According to DFT (r2SCAN), half-Heusler TaPtGa has a Bader charge of Pt of -1.94 e.